r²SCAN+rVV10 shifted to the HSE06 gap predicts that RbAgPu2Cl8 (P2/m, #10) has a refractive index in the long-wavelength limit of 1.73, a clamped-ion dielectric permittivity ε(∞) of 2.98, a refractive index n (λ = 589 nm) of 1.75, a Δn (long-wavelength limit) of 0.095, a birefringence value (Δn) at λ = 589 nm of 0.106 and an Abbe value of 40.
r²SCAN+U+rVV10 shifted to the HSE06 gap gives Rb3KVCl6 (R-3c) a refractive index in the long-wavelength limit of 1.64, a clamped-ion dielectric permittivity ε(∞) of 2.68, a refractive index n (λ = 589 nm) of 1.66, a Δn (long-wavelength limit) of 0.008, a birefringence value (Δn) at λ = 589 nm of 0.009 and an Abbe value of 45.
r²SCAN shifted to the HSE06 gap + spin-orbit coupling gives LiSrBiS3 (P2_1/m, #11) a refractive index in the long-wavelength limit of 2.74, a clamped-ion dielectric permittivity ε(∞) of 7.53, a refractive index n (λ = 589 nm) of 3.25, a Δn (long-wavelength limit) of 0.119, a birefringence value (Δn) at λ = 589 nm of 0.296 and a direct-transition absorption onset at α = 1 × 10⁴ cm⁻¹ of 1.95 eV.
r²SCAN shifted to the HSE06 gap predicts that Sr4Bi2O9 (P2_1/c, #14) has a refractive index in the long-wavelength limit of 2.07, a clamped-ion dielectric permittivity ε(∞) of 4.27, a refractive index n (λ = 589 nm) of 2.20, a Δn (long-wavelength limit) of 0.015, a birefringence value (Δn) at λ = 589 nm of 0.032 and a direct-transition absorption onset at α = 1 × 10⁴ cm⁻¹ of 2.58 eV.
r²SCAN+rVV10 shifted to the HSE06 gap predicts that Ca2O(OH)2 (P-3m1) has a refractive index in the long-wavelength limit of 1.66, a clamped-ion dielectric permittivity ε(∞) of 2.75, a refractive index n (λ = 589 nm) of 1.68, a Δn (long-wavelength limit) of 0.005, a birefringence value (Δn) at λ = 589 nm of 0.009 and an Abbe value of 49.
r²SCAN+U shifted to the HSE06 gap predicts that Sr3MnFeO7 (I4mm) has a refractive index in the long-wavelength limit of 3.48, a clamped-ion dielectric permittivity ε(∞) of 12.1, a refractive index n (λ = 589 nm) of 2.28, a Δn (long-wavelength limit) of 1.200, a birefringence value (Δn) at λ = 589 nm of 1.012 and a direct-transition absorption onset at α = 1 × 10⁴ cm⁻¹ of 0.84 eV.
r²SCAN+rVV10 shifted to the HSE06 gap gives RbDy2Cl7 (Pnma, #62) a refractive index in the long-wavelength limit of 1.77, a clamped-ion dielectric permittivity ε(∞) of 3.12, a refractive index n (λ = 589 nm) of 1.79, a Δn (long-wavelength limit) of 0.034, a birefringence value (Δn) at λ = 589 nm of 0.037 and an Abbe value of 42.
r²SCAN shifted to the HSE06 gap + spin-orbit coupling gives InAtBr2 (C2/m, #12) a refractive index in the long-wavelength limit of 2.25, a clamped-ion dielectric permittivity ε(∞) of 5.08, a refractive index n (λ = 589 nm) of 2.59, a Δn (long-wavelength limit) of 0.247, a birefringence value (Δn) at λ = 589 nm of 0.598 and a direct-transition absorption onset at α = 1 × 10⁴ cm⁻¹ of 2.06 eV.
r²SCAN shifted to the HSE06 gap gives NaTcO(PO4) (C2/c, #15) a refractive index in the long-wavelength limit of 2.11, a clamped-ion dielectric permittivity ε(∞) of 4.46, a refractive index n (λ = 589 nm) of 2.29, a Δn (long-wavelength limit) of 0.681, a birefringence value (Δn) at λ = 589 nm of 0.979 and a direct-transition absorption onset at α = 1 × 10⁴ cm⁻¹ of 2.62 eV.
r²SCAN+U+rVV10 shifted to the HSE06 gap gives C4H6K2MoO11 (P2_1, #4) a refractive index in the long-wavelength limit of 1.67, a clamped-ion dielectric permittivity ε(∞) of 2.79, a refractive index n (λ = 589 nm) of 1.70, a Δn (long-wavelength limit) of 0.052, a birefringence value (Δn) at λ = 589 nm of 0.057 and an Abbe value of 36.
r²SCAN shifted to the HSE06 gap gives Np(PO4)F (C2/m, #12) a refractive index in the long-wavelength limit of 1.74, a clamped-ion dielectric permittivity ε(∞) of 3.02, a refractive index n (λ = 589 nm) of 1.77, a Δn (long-wavelength limit) of 0.034, a birefringence value (Δn) at λ = 589 nm of 0.040 and an Abbe value of 38.
r²SCAN shifted to the HSE06 gap gives PdF2 (P2_1/c, #14) a refractive index in the long-wavelength limit of 1.88, a clamped-ion dielectric permittivity ε(∞) of 3.55, a refractive index n (λ = 589 nm) of 1.99, a Δn (long-wavelength limit) of 0.199, a birefringence value (Δn) at λ = 589 nm of 0.253 and an Abbe value of 8.1.
r²SCAN+rVV10 shifted to the HSE06 gap predicts that Cs2AgNbS4 (Fddd, #70) has a refractive index in the long-wavelength limit of 2.17, a clamped-ion dielectric permittivity ε(∞) of 4.72, a refractive index n (λ = 589 nm) of 2.32, a Δn (long-wavelength limit) of 0.122, a birefringence value (Δn) at λ = 589 nm of 0.139 and an Abbe value of 9.3.
r²SCAN shifted to the HSE06 gap gives LaAl3AmO7 (P2_1, #4) a refractive index in the long-wavelength limit of 1.94, a clamped-ion dielectric permittivity ε(∞) of 3.77, a refractive index n (λ = 589 nm) of 2.11, a Δn (long-wavelength limit) of 0.057, a birefringence value (Δn) at λ = 589 nm of 0.171 and a direct-transition absorption onset at α = 1 × 10⁴ cm⁻¹ of 1.38 eV.
r²SCAN+rVV10 shifted to the HSE06 gap predicts that C13H15NO6 (P-1) has a refractive index in the long-wavelength limit of 1.69, a clamped-ion dielectric permittivity ε(∞) of 2.84, a refractive index n (λ = 589 nm) of 1.72, a Δn (long-wavelength limit) of 0.301, a birefringence value (Δn) at λ = 589 nm of 0.337 and an Abbe value of 26.
r²SCAN+rVV10 shifted to the HSE06 gap gives RbCeBr5 (C2/c) a refractive index in the long-wavelength limit of 1.98, a clamped-ion dielectric permittivity ε(∞) of 3.94, a refractive index n (λ = 589 nm) of 2.21, a Δn (long-wavelength limit) of 0.148, a birefringence value (Δn) at λ = 589 nm of 0.214 and a direct-transition absorption onset at α = 1 × 10⁴ cm⁻¹ of 2.35 eV.
r²SCAN shifted to the HSE06 gap + spin-orbit coupling gives RbBiS2 (R-3m, #166) a refractive index in the long-wavelength limit of 2.83, a clamped-ion dielectric permittivity ε(∞) of 7.98, a refractive index n (λ = 589 nm) of 3.54, a Δn (long-wavelength limit) of 0.298, a birefringence value (Δn) at λ = 589 nm of 0.688 and a direct-transition absorption onset at α = 1 × 10⁴ cm⁻¹ of 1.97 eV.
r²SCAN shifted to the HSE06 gap predicts that Pu(HF2)F2 (Cmcm, #63) has a refractive index in the long-wavelength limit of 1.51, a clamped-ion dielectric permittivity ε(∞) of 2.28, a refractive index n (λ = 589 nm) of 1.52, a Δn (long-wavelength limit) of 0.014, a birefringence value (Δn) at λ = 589 nm of 0.013 and an Abbe value of 66.
r²SCAN+rVV10 shifted to the HSE06 gap predicts that Sb2Se (P1, #1) has a refractive index in the long-wavelength limit of 4.30, a clamped-ion dielectric permittivity ε(∞) of 18.5, a refractive index n (λ = 589 nm) of 4.30, a Δn (long-wavelength limit) of 1.340, a birefringence value (Δn) at λ = 589 nm of 2.075 and a direct-transition absorption onset at α = 1 × 10⁴ cm⁻¹ of 0.96 eV.
r²SCAN shifted to the HSE06 gap gives scheelite-type LiErF4 a refractive index in the long-wavelength limit of 1.48, a clamped-ion dielectric permittivity ε(∞) of 2.19, a refractive index n (λ = 589 nm) of 1.49, a Δn (long-wavelength limit) of 0.011, a birefringence value (Δn) at λ = 589 nm of 0.011 and an Abbe value of 110. As measured, LiErF4 (I41/a) has a refractive index of 1.464 (scheelite, in the basal plane).
r²SCAN shifted to the HSE06 gap predicts that CaVSbO6 (P-31c, #163) has a refractive index in the long-wavelength limit of 2.16, a clamped-ion dielectric permittivity ε(∞) of 4.66, a refractive index n (λ = 589 nm) of 2.28, a Δn (long-wavelength limit) of 0.158, a birefringence value (Δn) at λ = 589 nm of 0.180 and an Abbe value of 12.
r²SCAN shifted to the HSE06 gap + spin-orbit coupling predicts that 2H-PbI2 (P-3m1, #164) has a refractive index in the long-wavelength limit of 2.58, a clamped-ion dielectric permittivity ε(∞) of 6.66, a refractive index n (λ = 589 nm) of 3.01, a Δn (long-wavelength limit) of 0.091, a birefringence value (Δn) at λ = 589 nm of 0.275 and a direct-transition absorption onset at α = 1 × 10⁴ cm⁻¹ of 2.11 eV. Measurements on it find a refractive index of 2.7 and an electronic permittivity of 6.1 (in the basal plane, infrared reflectivity).
r²SCAN+rVV10 shifted to the HSE06 gap predicts that K3CdCl5 (I4/mcm) has a refractive index in the long-wavelength limit of 1.65, a clamped-ion dielectric permittivity ε(∞) of 2.72, a refractive index n (λ = 589 nm) of 1.67, a Δn (long-wavelength limit) of 0.016, a birefringence value (Δn) at λ = 589 nm of 0.017 and an Abbe value of 42.
r²SCAN+U+rVV10 shifted to the HSE06 gap gives FeF4 (P2_1/c, #14) a refractive index in the long-wavelength limit of 1.85, a clamped-ion dielectric permittivity ε(∞) of 3.43, a refractive index n (λ = 589 nm) of 1.94, a Δn (long-wavelength limit) of 0.296, a birefringence value (Δn) at λ = 589 nm of 0.333 and an Abbe value of 13.
r²SCAN+rVV10 shifted to the HSE06 gap predicts that Ra2PoSe2 (I4/mmm, #139) has a refractive index in the long-wavelength limit of 2.59, a clamped-ion dielectric permittivity ε(∞) of 6.70, a refractive index n (λ = 589 nm) of 2.89, a Δn (long-wavelength limit) of 0.677, a birefringence value (Δn) at λ = 589 nm of 0.994 and a direct-transition absorption onset at α = 1 × 10⁴ cm⁻¹ of 2.45 eV.
r²SCAN+rVV10 shifted to the HSE06 gap gives Rb2ZrBr4F2 (C2/m) a refractive index in the long-wavelength limit of 1.76, a clamped-ion dielectric permittivity ε(∞) of 3.09, a refractive index n (λ = 589 nm) of 1.80, a Δn (long-wavelength limit) of 0.148, a birefringence value (Δn) at λ = 589 nm of 0.179 and an Abbe value of 24.
r²SCAN+U shifted to the HSE06 gap gives BiMn2O2(AsO4) (Pnma) a refractive index in the long-wavelength limit of 1.96, a clamped-ion dielectric permittivity ε(∞) of 3.86, a refractive index n (λ = 589 nm) of 2.01, a Δn (long-wavelength limit) of 0.065, a birefringence value (Δn) at λ = 589 nm of 0.076 and an Abbe value of 27.
r²SCAN shifted to the HSE06 gap + spin-orbit coupling gives LiPbClF2 (Cmcm, #63) a refractive index in the long-wavelength limit of 1.86, a clamped-ion dielectric permittivity ε(∞) of 3.45, a refractive index n (λ = 589 nm) of 1.91, a Δn (long-wavelength limit) of 0.092, a birefringence value (Δn) at λ = 589 nm of 0.107 and an Abbe value of 25.
r²SCAN shifted to the HSE06 gap predicts that Cs2NbO4H (Cmc2_1, #36) has a refractive index in the long-wavelength limit of 1.64, a clamped-ion dielectric permittivity ε(∞) of 2.70, a refractive index n (λ = 589 nm) of 1.66, a Δn (long-wavelength limit) of 0.022, a birefringence value (Δn) at λ = 589 nm of 0.023 and an Abbe value of 41.
r²SCAN+U shifted to the HSE06 gap gives UWO5 (P222_1, #17) a refractive index in the long-wavelength limit of 2.44, a clamped-ion dielectric permittivity ε(∞) of 5.95, a refractive index n (λ = 589 nm) of 2.19, a Δn (long-wavelength limit) of 0.240, a birefringence value (Δn) at λ = 589 nm of 0.552 and a direct-transition absorption onset at α = 1 × 10⁴ cm⁻¹ of 1.17 eV.
r²SCAN+rVV10 shifted to the HSE06 gap gives Zn2ICl3 (Pmm2) a refractive index in the long-wavelength limit of 1.89, a clamped-ion dielectric permittivity ε(∞) of 3.56, a refractive index n (λ = 589 nm) of 1.93, a Δn (long-wavelength limit) of 0.076, a birefringence value (Δn) at λ = 589 nm of 0.090 and an Abbe value of 30.
r²SCAN shifted to the HSE06 gap predicts that Mg2HgS3 (Fdd2, #43) has a refractive index in the long-wavelength limit of 2.20, a clamped-ion dielectric permittivity ε(∞) of 4.85, a refractive index n (λ = 589 nm) of 2.33, a Δn (long-wavelength limit) of 0.015, a birefringence value (Δn) at λ = 589 nm of 0.023 and a direct-transition absorption onset at α = 1 × 10⁴ cm⁻¹ of 2.80 eV.